According to DD-PBE0 on HSE06 geometries, the hafnium-hafnium pair (Hf_Si–Hf_Si) in β-silicon nitride (charge -1, spin 1/2, about C1 symmetry, nucleus: Si with 4 N at 1.67 to 1.77 Å, 3.07 Å from the atom with the most spin) (remark: the isotropic part lacks core polarization) has a Fermi-contact hyperfine coupling a for silicon-29 of -19.5 MHz and a b(²⁹Si) (A∥ = a + 2b) of -1.83 MHz. According to PBEsol on HSE06 geometries, the manganese-gold pair (Mn_i–Au_Si) in diamond cubic silicon (charge +1, spin 3/2, about C3v symmetry, nucleus: Si with 4 Si at 2.33 to 2.36 Å, 6.01 Å from the atom with the most spin, mean of 3 alike) (remark: may be spin-contaminated; sensitive to the k-mesh; the isotropic part lacks core polarization) has a Fermi-contact hyperfine coupling a for silicon-29 of 1.35 MHz and a b(²⁹Si) (A∥ = a + 2b) of 0.71 MHz. According to r²SCAN on HSE06 geometries, the oxygen-aluminum pair (O_C–Al_Si) in 4H-silicon carbide [P63mc, hexagonal] (4H polytype, charge 0, spin 1/2, on the hexagonal site of C and the quasi-cubic site of Si, about C1 symmetry, nucleus: Si with 4 C at 1.87 to 1.89 Å, 2.9 Å from the atom with the most spin, the 2nd highest in isotropic coupling's size of 3 such) (remark: the isotropic part lacks core polarization) has a Fermi-contact hyperfine coupling a for silicon-29 of -31.0 MHz and a b(²⁹Si) (A∥ = a + 2b) of -2.02 MHz.